{"formula": "3R-MoS2", "sg": "R3m", "case": "sheet, 4 layers", "xc": "non-SCC DFTB+LJ (tight binding)", "hole effective mass (harmonic mean over directions) [m_0]": 0.586}
{"formula": "Zn2SeTe", "sg": "P3m1", "case": "(11-20) surface, 6.2 Å film", "xc": "PBEsol", "VBM depth below vacuum [eV]": 5.7}
{"formula": "TiNbRu₂", "sg": "#123", "xc": "PET-OMat-S (machine-learned potential)", "E_form [eV/atom]": -0.5}
{"formula": "GeSb₂Se₄", "sg": "#160", "case": "free-standing 2D crystal, 1L", "xc": "HSE06", "remark": "doubtful", "CBM depth below vacuum [eV]": 4.7}